DFT-PBEsol gives Cs2SrZn2Se4 (C2/m) (remark: without LO-TO splitting) a top zone-centre optical mode of 231 1/cm.
PET-OMAD-S (machine-learned potential) predicts that Pd4AuSn (C2/m) (remark: without LO-TO splitting) has a top zone-centre optical mode of 200 1/cm.
EAM (force field) gives CoPt8 (I4/mmm) (remark: without LO-TO splitting) a top zone-centre optical mode of 194 1/cm.
rVV10 gives RhPoBr (C2/m) (remark: without LO-TO splitting) a top zone-centre optical mode of 198 1/cm.
PET-OMat-S (machine-learned potential) gives Rh3Ga2Al2 (R-3m) (remark: without LO-TO splitting) a top zone-centre optical mode of 321 1/cm.
EAM (force field) predicts that Mg2Au2Ag3 (C2/m) (remark: without LO-TO splitting) has a top zone-centre optical mode of 307 1/cm.
EAM (force field) predicts that FePtPdNi (R3m) (remark: without LO-TO splitting) has a top zone-centre optical mode of 252 1/cm.
DFT-PBEsol gives ordered Mg0.5Zn0.5Sc (P4mm) (remark: without LO-TO splitting) a top zone-centre optical mode of 238 1/cm.
PET-MAD-S 1.6 (machine-learned potential) gives Ba8ZnGa2 (C2/m) (remark: without LO-TO splitting) a top zone-centre optical mode of 112 1/cm.
PET-OMAD-S (machine-learned potential) gives V4Mo3 (R-3m) (remark: without LO-TO splitting) a top zone-centre optical mode of 282 1/cm.
rVV10 predicts that MnPt2Se6 (C2/m) (remark: without LO-TO splitting) has a top zone-centre optical mode of 249 1/cm.
DFT-PBEsol predicts that Pd3CuZn (Cmcm) (remark: without LO-TO splitting) has a top zone-centre optical mode of 236 1/cm.
rVV10 predicts that VP2S6 (R3) (remark: without LO-TO splitting) has a top zone-centre optical mode of 538 1/cm.
DFT-PBEsol predicts that Ta4Mo5 (I4/mmm) (remark: without LO-TO splitting) has a top zone-centre optical mode of 251 1/cm.
DFT-PBEsol predicts that PtPd2Au (C2/m) (remark: doubtful: it relaxed to a cell whose proportions differ from the given one's by over 8%; without LO-TO splitting) has a top zone-centre optical mode of 210 1/cm.
PET-MAD-S 1.6+D3(BJ) (machine-learned potential) gives ordered Hf0.75Zr0.25S0.5Se1.5 (Pm) (remark: without LO-TO splitting) a top zone-centre optical mode of 305 1/cm.
MACE-MPA-0 (machine-learned potential) gives SrLaSi4 (I-4m2) (remark: without LO-TO splitting) a top zone-centre optical mode of 374 1/cm.
PET-OMAD-S+D3(BJ) (machine-learned potential) gives RhAsTe (Pca21) (remark: without LO-TO splitting) a top zone-centre optical mode of 261 1/cm.
PET-MAD-S 1.6 (machine-learned potential) predicts that ordered Ta0.5Nb0.5W0.5Mo0.5 (F-43m) (remark: without LO-TO splitting) has a top zone-centre optical mode of 208 1/cm.
DFT (r2SCAN) predicts that La2Ni (C2/m) (remark: doubtful: it relaxed to a cell whose proportions differ from the given one's by over 8%; without LO-TO splitting) has a top zone-centre optical mode of 122 1/cm.
MACE-MPA-0 (machine-learned potential) gives Co8In (I4/mmm) (remark: without LO-TO splitting) a top zone-centre optical mode of 235 1/cm.
rVV10 gives ordered In0.5Ga0.5Se0.75Te0.25 (Pm) (remark: without LO-TO splitting) a top zone-centre optical mode of 243 1/cm.
DFT-PBEsol predicts that TaV2W3 (P4/mmm) (remark: without LO-TO splitting) has a top zone-centre optical mode of 309 1/cm.
PET-MAD-S 1.6 (machine-learned potential) predicts that Sr2LaF8 (Immm) (remark: without LO-TO splitting) has a top zone-centre optical mode of 414 1/cm.